DD-PBE0 on HSE06 geometries predicts that a chromium dopant on an aluminum site in wurtzite aluminium nitride (P6_3mc) (charge -1, spin 2, about C3v symmetry, nucleus: Al with 4 N at 1.85 to 1.91 Å, 3.08 Å from the atom with the most spin, mean of 3 alike) has a quadrupole coupling eQVzz/h of ²⁷Al of -2.07 MHz and a net spin on the atom (in its Voronoi cell) of 0.004 electrons.